Calculated properties

tetragonal V2Cr3 [#139] was studied in MS-B86bl (remark: doubtful: it includes the strain energy of another functional's geometry), where its ΔE_f equals -0.01 eV atom⁻¹. Within DFT (PBEsol), rhombohedral indium gallium zinc oxide (InGaZnO4) [#160] (ε_biax = +1.5% in the (10-10) plane) is found to have a volume of 11.9 A^3/atom. Within PET-OMat-S (machine-learned potential), BaZn2Si [Pmmn] is found to have a G_VRH of 28.33 GPa, a Young's modulus (Voigt–Reuss–Hill average) of 69.82 GPa, a total-energy difference E − E_R3m of 1.86 meV/atom, a Poisson's ratio (Hill) of 0.232, a v_L (polycrystal) of 3.904 km s⁻¹ and a speed of sound (shear waves, polycrystal) of 2.305 km s⁻¹. CoAg3 [Pm-3m] was studied in HSE06 hybrid DFT, where its bulk modulus equals 96 GPa. Experimentally, Fe2B (I4/mcm) has a band gap of 0 eV (a metal, no gap). Within DFT (PBEsol), Fe2B [I4/mcm] (spins 120° spiral) is found to have a calculated bandgap energy of 0.00 eV. Within HISS, V4Rh4As3P [Pm] (on the lattice of Nb4Rh4As3P) is found to have an average DOS within approximately ±0.4 eV of the Fermi level of 0.288 states/eV per atom, a DOS spin polarization near E_F of -21.61 % and a max. atomic spin moment m_s of 2.501 Bohr magnetons. rhombohedral TlAg2BiCl6 [#148] was studied in r2SCAN meta-GGA, where its ΔE_f equals -0.94 eV atom⁻¹. Within rVV10, trigonal TaWSSe3 [#164] is found to have a bulk modulus of 51 GPa.